Calculated properties

amorphous TiO₂ surface with an OH density of 4.1 nm⁻², reaction O-[C4H12NSi]* + Hf(NMe2)4 → O-Hf(NMe2)3* + [C4H12NSi]NMe2* (Hf(NMe2)4 = tetrakis(dimethylamido)hafnium) at a full inhibitor layer of bis(dimethylamino)dimethylsilane (bound by SiMe2(NMe2)2 + H* → SiC4H12N* + C2H7N; 2.0 per nm²), less one molecule per cell,, 1.46 nm² surface unit cell | optB88-vdW//r²SCAN+rVV10 (remark: not checked against measurements; from a constrained structure, not a true saddle; one patch of a glass that a learned potential made; the true top may be higher) | TS energy relative to separated reactants -0.35 eV | reaction barrier from the adsorbed state 1.74 eV
gaseous WOCl4(OMe2)⁻, doublet, anion of: tetrachloro(dimethyl ether)oxotungsten | ωB97X-D3(BJ) | W partial atomic charge (Hirshfeld) 0.48 e | Hirshfeld net atomic charge of the lone O substituent at the central W -0.31 e | Hirshfeld partial charge on each chlorine atom -0.29 e | Hirshfeld charge on the dimethyl ether ligand 0.00 e | spin population (Hirshfeld) of the tungsten atom 0.81 | unpaired spin population on the terminal O of the central W from Hirshfeld analysis -0.04
SiH₃F adsorbate on Si-terminated RhSi(011) with the MnP structure (lattice axes b < a < c) | RPBE//rev-vdW-DF2 (remark: the same calculation in rev-vdW-DF2 missed its lab check; some starts fell apart, so it may be short-lived) | adsorption energy (negative values indicate binding) -0.12 eV | formation energy taking HF(g), SiH₄(g) and H₂(g) as reference states -1.10 eV
monoclinic (P21/c) HfO2 with uncompensated vacancies on 1.56% of the O sites, clamped to the polar phase's (001) plane at -2% biaxial strain, in its own lowest orientation, Hf32O63 cell | r²SCAN (remark: not checked against measurements) | direction-averaged clamped-strain static permittivity 16.9 | static ε^S33 in the film frame, long axis along the normal and twofold axis in the plane 14.5 | direction-averaged optical permittivity 4.73 | ε_min^S (static, smallest principal value) 14.1 | intermediate principal component of the static permittivity tensor (clamped) 17.8 | largest principal static εr at constant strain 18.7
gas-phase reaction Zn(C2H5)(dmap) → Zn(dmap) + C2H5, dmap: 1-dimethylamino-2-propoxide | PBE0-D3(BJ) (remark: not checked against measurements) | heat of reaction, ΔH, at 298 K 275.6 kJ/mol | ΔrS at 298 K, 1 bar 191 J/(mol K)
reaction Ru(CH3)Cp(CO)* → Ru(CH3)(Cp)* + CO* on Ru(0001) | optB88-vdW//rev-vdW-DF2 (remark: this method puts whole depositions too far uphill) | surface reaction energy ΔE, each adsorbate in its own cell -0.34 eV
indium gallium oxide (amorphous, 1 In per 1 Ga), Ga atom (bonded to 4 O; 3.58 Å from the defect) at an O vacancy (charge 0; the missing O was bonded to 1 In and 2 Ga; nearest metals Ga at 1.5 Å, Ga at 1.6 Å, In at 2.3 Å, In at 3.5 Å and Ga at 3.6 Å) | r²SCAN (remark: not checked against measurements; a learned potential made the glass; includes a lasting rearrangement of the glass; with the core hole its sign may differ) | Ga 1s XPS binding energy shift (initial-state approximation) referenced to the mean of all Ga sites in the defect-free film 0.09 eV | initial-state ΔBE(Ga 1s) vs. the same atom without the defect 0.03 eV
Cl-passivated Ge(111), reaction SiCl2(g) + Cl* → SiCl3* (insertion in a surface bond) at a surface Ge atom, surface cell area 1.25 nm² | HSE06-D3(BJ)//r²SCAN+rVV10 with a CCSD(T) cluster correction (remark: not checked against measurements) | adsorption energy prior to reaction, negative for binding -0.33 eV | reaction energy relative to the separated reactants -1.59 eV
CH₂CN* → CH₂* + CN* on Si-terminated TaSi₂(10-12) | r²SCAN+rVV10//rev-vdW-DF2 (remark: the same calculation in rev-vdW-DF2 missed its lab check; the surface itself rearranges) | forward activation barrier from the adsorbed reactant 0.33 eV
H scission step AlH₂(N(CH₃)₂)* → AlH(N(CH₃)₂)* + H* on the (110) facet of Mo | r²SCAN+rVV10//rev-vdW-DF2 (remark: the same calculation in rev-vdW-DF2 missed its lab check) | forward activation barrier from the adsorbed reactant 0.01 eV | Ea,app (from the gas-phase reactant) -3.56 eV
HfF₄ in amorphous form, reaction Hf* + 4 F* + 2 Al(CH3)3(g) → Hf vacancy + HfF2(CH3)2(g) + 2 AlF(CH3)2(g) at a top Hf atom (originally bonded to 6 F), surface unit cell of 1.39 nm² | RPBE//r²SCAN+rVV10 (remark: r2SCAN+rVV10 missed its lab check on which materials etch; one site of one small amorphous model) | overall reaction energy per atom removed 1.14 eV
Nb3AsTe3 [P63/m], r2SCAN structure | r²SCAN with spin–orbit coupling + Boltzmann transport with a constant mean free path (remark: not checked against measurements) | transverse orbital magnetoresistance Δρ/ρ at Bλ = 100 T nm (averaged over three axes) 3.1 % | transverse orbital magnetoresistance Δρ/ρ at Bλ = 1000 T nm (averaged over three axes) 91 % | longitudinal orbital MR (three-axis average, field × mean free path = 100 T nm) 1.5 % | longitudinal orbital MR (three-axis average, field × mean free path = 1000 T nm) 36 %